Simulation summary

Compound & Case & Theory & Remark & Energy of the transition state relative to the neutral site alone and NH3 in the gas [eV] \\
\hline
a regular Ga-O bond near the interface of amorphous HfO2 on amorphous InGa3Zn2O8 & 2.2 Å into the amorphous InGa3Zn2O8 from interface 1, total charge 0, reaction: Ga-O + NH3 → Ga-NH2 + H-O & HISS & one path at one site in one model; an end point may not be fully relaxed; more than one step, with one saddle converged; not checked against measurements & 1.54 \\
a regular Hf-O bond near the interface of amorphous HfO2 on amorphous SiO2 & 2.1 Å into the amorphous HfO2 from interface 1, total charge 0, reaction: among the atoms of Hf-O + NH3, a step that breaks Hf-O, Hf-O, Hf-O, Hf-O, Hf-O, Hf-O, Hf-O and N-H and forms Hf-O, Hf-N, Hf-O and O-H & HSE06 hybrid DFT & one path at one site in one model; a more direct path may be much lower; an end point may not be fully relaxed; more than one step, with one saddle converged; not checked against measurements & 2.46 \\